Calculated properties

rev-vdW-DF2 gives the SiBr adsorbate on the silicon-terminated (10-12) face of NbSi2 already covered by 15.6 additional silicon atoms per square nanometer (1.53 nm² cell) (remark: the surface itself rearranges; an adsorbed state may be short-lived; the layer has a lower arrangement that the search missed; the layer is metastable) a nearest-neighbour distance from adsorbate Si to surface Si of 2.30 Å and an internal Si-Br bond length of the adsorbate of 2.25 Å.
rev-vdW-DF2 gives SiH3SiHSiH3 adsorbed on Si-terminated NiSi2(111) precovered with 1.7 PF3 per nm² (1.15 nm² cell) (remark: an adsorbed state may be short-lived) a nearest-neighbour distance from adsorbate Si to surface Si of 2.35 Å, a maximum Si-H bond length within the adsorbate of 1.51 Å and an intra-adsorbate Si–Si bond length of 2.35 Å.